Calculations on an O atom (bonded to 1 In, 2 Ga and 1 Zn; 3.48 Å from the defect) at interstitial H (charge -1; as a hydroxyl; nearest metals Zn at 2.4 Å, Zn at 2.4 Å, Ga at 2.6 Å, In at 2.9 Å and In at 3.5 Å) in low-density a-InGaZnO4 (ρ = 5.24 g/cm³) with HSE06 on r²SCAN geometries (remark: such values missed their lab check; a learned potential made the glass; it may ionize in a larger cell; metals trap two of the electrons, and in HSE06 such forms are almost never as stable as charge +1) yield an oxygen-17 quadrupolar coupling C_Q of -3.68 MHz.